With r2SCAN+rVV10, we obtain for C7H6BrN3O in P-1 an incompressibility of 16 GPa.
With r2SCAN, we obtain for Sc2Mg2PdPt2Zn in P-4m2 an incompressibility of 115 GPa.
Calculations on La2MgCu3Ge4 in P-4m2 with r2SCAN yield an incompressibility of 89 GPa.
With r2SCAN, we obtain for La2AuIn2 in C2/m an incompressibility of 60 GPa.
Calculations on Ru5Al4Sn in P4/mmm with r2SCAN yield an incompressibility of 219 GPa.
Calculations on Sr2Ir4InGe3 in P-4m2 with r2SCAN yield an incompressibility of 132 GPa.
Calculations on LaMg10Ag2 in Fmmm with r2SCAN yield an incompressibility of 47 GPa.
With r2SCAN, we obtain for Y4Pd3Ga16 in P4/mmm an incompressibility of 91 GPa.
Calculations on Mg5Ag5Zn2 in R-3m with r2SCAN yield an incompressibility of 70 GPa.
With r2SCAN, we obtain for TmCoC2 in Amm2 an incompressibility of 189 GPa.
Calculations on Ba4Zn3F14 in P-62m with r2SCAN yield an incompressibility of 70 GPa.
With r2SCAN, we obtain for YMg11Ag in C2/m an incompressibility of 45 GPa.
With r2SCAN+rVV10, we obtain for La2GaP in Cmcm an incompressibility of 64 GPa.
Calculations on TbNi2B2C in I4/mmm with r2SCAN yield an incompressibility of 196 GPa.
Calculations on K8PuO6 in R-3 with r2SCAN+rVV10 yield an incompressibility of 19 GPa.
With r2SCAN, we obtain for V10Ge7 in P-31m an incompressibility of 125 GPa.